## α-cristobalite SiO2(101) with a single-silanol surface concentration of 4.9 × 10¹⁴ cm⁻², reaction O-H* + ScCp3 → O-Sc(C5H5)2* + CpH (first ligand exchange), simulation box cross-sectional area: 1.63 nm2
RPBE//r2SCAN+rVV10 results
remark: r2SCAN+rVV10 missed its lab check on barriers
E_a as the largest rise from a minimum to a saddle point: 0.39 eV
relative energy of the TS (separated reactants = 0): 0.78 eV
reverse activation energy relative to the adsorbed products: 0.97 eV
overall energy barrier including desorption (largest rise from any state to a subsequent one): 0.78 eV

## GaN(10-10), with one NH2 on each top Ga and one H on each top N, reaction N-GaMe2* + NH2 → N-GaMe(NH2)* + Me (ligand's substitution by a radical; following N-H* + GaMe3 → N-GaMe2* + CH4; the grafted Ga is bonded to one N and one NH2 of the surface), 0.99 nm² cell
rev-vdW-DF2//r2SCAN+rVV10 results
remark: not checked against measurements
activation barrier relative to the adsorbed state: 0.70 eV
saddle-point energy relative to the separated reactants: 0.52 eV
reverse activation energy from the adsorbed products: 1.58 eV
overall energy barrier including desorption (largest rise from any state to a later one): 0.70 eV

## clean Rh(111) surface, etch step CCl4(g) → CCl3 (on 2 Rh) + Cl (on 3 Rh), where the CCl3 is held only through its Cl, with no bond from its C to the surface (CCl4 breaking its C-Cl bond), periodic surface cell, 0.99 nm² in area
rev-vdW-DF2//r2SCAN+rVV10 results
remark: not checked against measurements; its electronic state is in doubt; r2SCAN+rVV10's magnetism here may be an artefact
activation barrier relative to the adsorbed state: 0.06 eV
transition-state energy vs. reactants at infinite separation: -0.89 eV
largest cumulative energy rise between any state and a later one on the reaction pathway: 0.06 eV

## β-Si3N4(0001) slab capped with 6.0 NH2/nm² and 6.0 NH/nm², etch step (*N)Si(OH)3 + H2O(g) → *NH + Si(OH)4(g) (H2O breaking the last Si-N back bond, with a neighbouring group of the surface as the proton's relay; once the site has reacted with 2 H2O), simulation box with 1.50 nm² in-plane area
HSE06-D3(BJ)//r2SCAN+rVV10 results
remark: r2SCAN+rVV10 missed its lab check on barriers; a lower path may exist
activation barrier relative to the adsorbed reactants: 1.86 eV
relative TS energy (separated reactants = 0): 1.27 eV
reverse activation energy relative to the adsorbed products: 2.41 eV

## clean surface of amorphous HfO2, ligand transfer O* + MoF6 → O-MoF5* + F*, which hands F to a top Hf atom (originally bonded to 5 O), periodic surface cell, 1.19 nm² in area
HSE06-D3(BJ)//r2SCAN+rVV10 results
remark: not checked against measurements; a barrierless path may exist; a higher saddle may lie on the way; one patch of a glass that a learned potential made; the saddle may be that of another motion
activation barrier relative to the adsorbed state: -0.03 eV
transition-state energy vs. reactants at infinite separation: -2.93 eV
reverse activation energy: 0.41 eV
largest cumulative energy rise between any state and a later one on the reaction pathway: 0.00 eV

## Si(100)-(2×1), with one H on each dimer atom, reaction Si-H* + B(OEt)3 → Si-B(OEt)2* + EtOH (ligand exchange on a hydrogen-ended surface), 1.18 nm² cell
RPBE//r2SCAN+rVV10 results
remark: not checked against measurements
energy barrier relative to the adsorbed reactants: 2.13 eV
relative energy of the TS (separated reactants = 0): 2.51 eV
reverse activation energy relative to the adsorbed products: 0.66 eV
overall energy barrier including desorption (largest rise from any state to a subsequent one): 2.51 eV

## Ge(111) covered by 1 ML H (one per top Ge atom), etch step (*Ge)3Ge(OCH3) + HF(g) → (*Ge)2GeF(OCH3) + *GeH (HF breaking the Ge-Ge back bond), periodic surface cell, 1.25 nm² in area
rev-vdW-DF2//r2SCAN+rVV10 results
remark: r2SCAN+rVV10 missed its lab check on barriers
activation barrier relative to the adsorbed state: 2.09 eV
transition-state energy vs. reactants at infinite separation: 1.55 eV
reverse activation energy: 1.16 eV

## amorphous GeO2, reaction Ge-O + HBr → Ge-Br + H-O of one molecule with one Ge-O bond, at the bond with the lowest transition state found
r2SCAN on r2SCAN+rVV10 geometries results
remark: barely checked against measurements; a learned potential made the glass; probably about 0.2 eV too low, to judge by coupled cluster on molecules; the attacked bond doesn't fully break; a higher saddle may lie on the way
reaction barrier measured from the molecule's most stable state beside the bond: 0.15 eV

## fluorine-terminated m-ZrO2(-111) with a F surface density of 18.0 nm⁻², ligand transfer F* + SnCl4 → Cl* + SnFCl3, which hands Cl to a top Zr atom (originally bonded to 5 F and 3 O), periodic surface cell, 1.33 nm² in area
ωB97M-V//r2SCAN+rVV10 results
remark: r2SCAN+rVV10 missed its lab check on barriers; a higher saddle may lie on the way; the saddle may be that of another motion; the starting site has a lower form; the surface is metastable, as it has a lower form
activation barrier relative to the adsorbed state: 0.60 eV
transition-state energy vs. reactants at infinite separation: 0.01 eV
reverse activation energy from the adsorbed products: 0.06 eV

## 4H-SiC(0001), with one H on each top Si atom, etch step (*C)3Si(OH) + H2O(g) → (*C)2Si(OH)2 + *CH (H2O breaking the Si-C back bond), 0.98 nm² cell
HSE06-D3(BJ)//r2SCAN+rVV10 with a ωB97M-V cluster correction results
remark: r2SCAN+rVV10 missed its lab check on barriers; on the hexagonally stacked one of this polytype's two terraces
activation barrier relative to the adsorbed reactants: 3.15 eV
relative TS energy (separated reactants = 0): 2.80 eV
reverse activation energy: 1.44 eV

## fluorinated α-Al2O3(0001), with 10.2 F per nm², ligand transfer F* + AlCl(CH3)2 → CH3* + AlFCl(CH3), which hands CH3 to a top Al atom (originally bonded to 2 O and 2 F; already with 1 CH3 in place of as many F), 1.37 nm² cell
RPBE//r2SCAN+rVV10 results
remark: r2SCAN+rVV10 missed its lab check on barriers; a higher saddle may lie on the way; a lower path may exist; the saddle may be that of another motion; the starting surface has a lower form
activation barrier relative to the adsorbed state: 2.12 eV
transition-state energy vs. reactants at infinite separation: 1.47 eV
reverse activation energy from the adsorbed products: 0.44 eV

## amorphous CaMgSi2O6, reaction Si-O + NH3 → Si-NH2 + H-O of one molecule with one Si-O bond, at one 1.68 Å bond picked as typical, with the attacked Si bonded to 4 O, and the leaving O to 2 Si and 1 Ca at angles of 89° and 124° to the bond
PBE0-D3(BJ) on r2SCAN+rVV10 geometries results
remark: barely checked against measurements; a learned potential made the glass; other bonds change too; probably about 0.2 eV too low, to judge by coupled cluster on molecules; the search is unsure in glasses with a metal; the highest of 2 saddles; includes the molecule's move from another atom, where it may react more easily
reaction barrier measured from the molecule's most stable state beside the bond: 0.58 eV

## (111)A-oriented GaAs with a clean 2×2 surface, reaction CCl4(g) → CCl3* + Cl* (dissociative adsorption; CCl3 goes to the As atom and Cl to the Ga atom) at two bonded surface atoms (bare Ga and bare As), slab model with a 1.66 nm² lateral cell
HSE06-D3(BJ)//r2SCAN+rVV10 results
remark: r2SCAN+rVV10 missed its lab check on barriers
activation barrier relative to the adsorbed state: 0.67 eV
saddle-point energy relative to the separated reactants: 0.15 eV
reverse activation energy: 1.01 eV
max(E_j − E_i) over all states i and later states j of the reaction path: 0.67 eV

## TiN(111) terminated by a full O layer occupying the next N lattice sites, with one O in three bearing H, reaction O-H* + InMe3 → O-InMe2* + CH4 (first ligand exchange), slab model with a 0.93 nm² lateral cell
rev-vdW-DF2//r2SCAN+rVV10 results
remark: r2SCAN+rVV10 missed its lab check on barriers
activation barrier relative to the adsorbed state: 0.27 eV
saddle-point energy relative to the separated reactants: -0.76 eV
reverse activation energy from the adsorbed products: 1.27 eV

## pristine anatase TiO2(001), etch step CF3I(g) → CF3 (on 1 O and 1 Ti) + I (on 1 Ti), with the surface's Ti-O parted (CF3I breaking its C-I bond), periodic surface cell, 1.28 nm² in area
HSE06-D3(BJ)//r2SCAN+rVV10 results
remark: not checked against measurements; the surface is metastable, as it has a lower form
activation barrier relative to the adsorbed state: 2.03 eV
transition-state energy vs. reactants at infinite separation: 0.97 eV
reverse activation energy: 3.83 eV

## bare MgO(100), ligand transfer O* + NbCl5 → O-NbCl4* + Cl*, which hands Cl to a top Mg atom (originally bonded to 5 O), 1.41 nm² cell
rev-vdW-DF2//r2SCAN+rVV10 results
remark: not checked against measurements; a higher saddle may lie on the way; the ligand ends on another atom; the saddle may be that of another motion
activation barrier relative to the adsorbed state: 1.39 eV
transition-state energy vs. reactants at infinite separation: -0.90 eV
reverse activation energy: 0.17 eV

## InP (110) surface, no adsorbates, etch step CHF3(g) → CHF2 (on 1 P) + F (on 1 In) (CHF3 breaking its C-F bond), periodic surface cell, 1.47 nm² in area
r2SCAN+rVV10 results
remark: not checked against measurements
activation barrier relative to the adsorbed state: 1.21 eV
transition-state energy vs. reactants at infinite separation: 0.85 eV
reverse activation energy: 1.67 eV
largest cumulative energy rise between any state and a later one on the reaction pathway: 1.21 eV

## fluorine-passivated wurtzite ZnO(10-10) with 11.9 fluorine atoms per nm², ligand transfer F* + B(NMe2)3 → NMe2* + BF(NMe2)2, which hands NMe2 to a top Zn atom (originally bonded to 4 F and 1 O), periodic surface cell, 1.34 nm² in area
rev-vdW-DF2//r2SCAN+rVV10 results
remark: r2SCAN+rVV10 missed its lab check on barriers; a structure isn't fully relaxed; its electronic state is in doubt; other bonds change too; the path was followed in a higher electronic state; the surface is metastable, as it has a lower form
activation barrier relative to the adsorbed state: 1.13 eV
transition-state energy vs. reactants at infinite separation: 0.21 eV
reverse activation energy from the adsorbed products: 1.08 eV

## bare (10-10)-oriented AlN substrate, etch step NF3(g) → 3 F (each on 1 Al) + N (on 1 Al and 1 N), with the surface's Al-N formed, and Al-N, Al-N and Al-N parted (NF3 breaking its N-F bond), simulation box with 0.93 nm² in-plane area
r2SCAN+rVV10 results
remark: not checked against measurements; crowded by its periodic images; no saddle was found; the barrier from the intact adsorbed state is unknown
activation energy E_a referenced to the path's starting point: 0.00 eV

## hydroxylated rutile-SnO2(110) carrying 4.7 terminal OH nm⁻² and 4.7 bridging OH nm⁻², reaction O-H* + InEt3 → O-InEt2* + C2H6 (first ligand exchange), slab model with a 1.29 nm² lateral cell
rev-vdW-DF2//r2SCAN+rVV10 results
remark: r2SCAN+rVV10 missed its lab check on barriers; a lower path may exist; charge probably enters the slab's conduction band, so it's sensitive to the k-mesh and method; other bonds change too; sensitive to the slab's thickness
activation barrier relative to the adsorbed state: 0.41 eV
overall energy barrier including desorption (largest rise from any state to a later one): 0.41 eV

## Nb(110) with 7.3 F per nm² on its terrace, etch step *NbOF + *F → NbOF2(g) (the Nb is an adatom, and takes F from the terrace), 1.23 nm² cell
rev-vdW-DF2//r2SCAN+rVV10 results
remark: not checked against measurements; a higher saddle may lie on the way; a structure isn't fully relaxed; its electronic state is in doubt
E_act: 0.47 eV
reverse activation energy from the adsorbed products: 0.23 eV

## diamond(001)-2×1, otherwise covered with H, reaction C2H4(g) → C2H4* (addition to dangling bonds; one C atom bonds to each site) at the two atoms of one dimer (bare C and bare C), slab model with a 1.01 nm² lateral cell
HSE06-D3(BJ)//r2SCAN+rVV10 results
remark: r2SCAN+rVV10 missed its lab check on barriers
activation barrier relative to the adsorbed state: 1.65 eV
saddle-point energy relative to the separated reactants: 1.42 eV
reverse activation energy: 4.82 eV
max(E_j − E_i) over all states i and later states j of the reaction path: 1.65 eV

## otherwise clean Si0.5Ge0.5(001)-2×1, strained to the lattice of Si (−2.0%), reaction Si2H5* → SiH2* + SiH3* (decomposition of an adsorbed fragment; the group's SiH3 moves to a surface Si atom that is two bonds from its site, and its Si atom bonds to a surface Ge atom that is two bonds from its site) at the two atoms of one dimer (Si-Si2H5 and Si-H), 2.36 nm² cell
r2SCAN+rVV10 results
remark: this method missed its lab check on barriers; a lower path may exist; one random arrangement of the alloy; the reference surface isn't in its lowest form
energy barrier measured from the start of the path: 1.91 eV

## amorphous InGaZnO4 with a surface OH density of 6.9 nm⁻², reaction O-H* + InCp → O-In* + CpH (first ligand exchange), simulation box cross-sectional area: 1.16 nm2
RPBE//r2SCAN+rVV10 results
remark: r2SCAN+rVV10 missed its lab check on barriers; a higher saddle may lie on the way; one patch of a glass that a learned potential made
energy barrier relative to the adsorbed reactants: 0.12 eV
relative energy of the TS (separated reactants = 0): 0.81 eV
reverse activation energy relative to the adsorbed products: 0.70 eV
overall energy barrier including desorption (largest rise from any state to a subsequent one): 0.81 eV

## hydroxylated hexagonal La2O3(0001), with 10.0 OH per nm², reaction O-La(C5H5)2* + H2O → O-La(C5H5)(OH)* + CpH (co-reactant's ligand exchange; following O-H* + LaCp3 → O-La(C5H5)2* + CpH; the grafted La is bonded to one O and two OH of the surface), 1.20 nm² cell
r2SCAN+rVV10 results
remark: this method missed its lab check on barriers; the barrier may be largely the molecule's release from another site; the reference surface relaxed to a lower form; the surface rearranged as it relaxed
activation barrier relative to the adsorbed state: 0.95 eV
saddle-point energy relative to the separated reactants: -0.08 eV
reverse activation energy from the adsorbed products: 0.34 eV
overall energy barrier including desorption (largest rise from any state to a later one): 1.23 eV

## otherwise clean AlAs(110), reaction H* + H* → H2(g) (recombinative desorption) at two bonded surface atoms (Al-H and As-H), 1.36 nm² cell
RPBE//r2SCAN+rVV10 results
remark: r2SCAN+rVV10 missed its lab check on barriers; a higher saddle may lie on the way
barrier height ΔE‡: 1.09 eV
reverse activation energy relative to the adsorbed products: 1.08 eV

## InF3(01-12), ligand transfer F* + CCl4 → Cl* + CFCl3, which hands Cl to a top In atom (originally bonded to 6 F), 1.17 nm² cell
RPBE//r2SCAN+rVV10 results
remark: r2SCAN+rVV10 missed its lab check on barriers; the saddle may be that of another motion
activation barrier relative to the adsorbed state: 1.16 eV
transition-state energy vs. reactants at infinite separation: 1.48 eV
reverse activation energy from the adsorbed products: 1.15 eV

## (100) LiF, ligand transfer F* + HCOOH → HCOO* + HF, which hands HCOO to a top Li atom (originally bonded to 5 F), periodic surface cell, 1.18 nm² in area
rev-vdW-DF2//r2SCAN+rVV10 results
remark: r2SCAN+rVV10 missed its lab check on barriers; a lower path may exist; no saddle was found; the ligand ends on another atom
activation barrier relative to the adsorbed state: 1.18 eV

## Co(0001) clean surface, reaction F* + SiMe3* → SiMe3F (ligand's removal by a reducing agent's fragment; following SiMe3F → SiMe3* + F*; the grafted Si is bonded to three Co of the surface), slab model with a 0.84 nm² lateral cell
RPBE//r2SCAN+rVV10 results
remark: not checked against measurements; a lower path may exist
E_act: 0.86 eV

## clean In2O3(111) slab with the bixbyite structure, ligand transfer O* + MoF6 → O-MoF5* + F*, which hands F to a top In atom (originally bonded to 5 O), periodic surface cell, 1.78 nm² in area
r2SCAN+rVV10 results
remark: not checked against measurements; a higher saddle may lie on the way; the ligand ends on another atom
activation barrier relative to the adsorbed state: 0.22 eV
transition-state energy vs. reactants at infinite separation: -1.72 eV
reverse activation energy: 0.50 eV
largest cumulative energy rise between any state and a later one on the reaction pathway: 0.22 eV

## ScF3(100), fivefold site, ligand transfer F* + SiCl4 → Cl* + SiFCl3, which hands Cl to a top Sc atom (originally bonded to 5 F), periodic surface cell, 1.62 nm² in area
r2SCAN+rVV10 results
remark: this method missed its lab check on barriers
activation barrier relative to the adsorbed state: 0.30 eV
transition-state energy vs. reactants at infinite separation: -0.37 eV
reverse activation energy from the adsorbed products: 0.49 eV

## NiO (100) surface, no adsorbates, etch step SF4(g) → F (on 1 Ni) + SF3 (on 2 Ni and 1 O), with the surface's Ni-O parted (SF4 breaking its S-F bond), periodic surface cell, 1.38 nm² in area
HSE06-D3(BJ)//r2SCAN+rVV10 results
remark: not checked against measurements; no Hubbard U; the path starts from an adduct; the saddle covers only a later part of the step
activation barrier relative to the adsorbed state: 0.62 eV
transition-state energy vs. reactants at infinite separation: -0.21 eV
largest cumulative energy rise between any state and a later one on the reaction pathway: 0.62 eV